Computed values

reaction MoCp(CO)2(NO)* → MoCp(CO)2* + NO* on Mo(111)
functional: harmonic transition-state theory on r²SCAN+rVV10//rev-vdW-DF2
remark: the same calculation in rev-vdW-DF2 missed its lab check on barriers; it probably has a faster way to split
base-10 logarithm of the forward reaction rate constant in s⁻¹ at 200 °C: 11.2
base-10 logarithm of the forward reaction rate constant in s⁻¹ at 300 °C: 11.5
base-10 logarithm of the forward reaction rate constant in s⁻¹ at 400 °C: 11.7
300 °C reverse rate constant per site at unit coverages, log10(k/s⁻¹): 10.0
common logarithm of the reaction probability per molecule striking the surface from the gas at 300 °C: 0.0

conversion of the ring species cyclo[C(CH$_{2}$CH$_{3}$)CH(O)CHCHCHCH]* to cyclo[C(CH$_{2}$CH$_{2}$)CH(O)CHCHCHCH]* with release of H* onto Ru(10$\bar{1}$5)
functional: harmonic transition-state theory on rev-vdW-DF2
remark: this method missed its lab check on barriers
base-10 logarithm of the forward reaction rate constant in s⁻¹ at 200 °C: 9.3
base-10 logarithm of the forward reaction rate constant in s⁻¹ at 300 °C: 9.8
base-10 logarithm of the forward reaction rate constant in s⁻¹ at 400 °C: 10.2
300 °C reverse rate constant per site at unit coverages, log10(k/s⁻¹): 6.0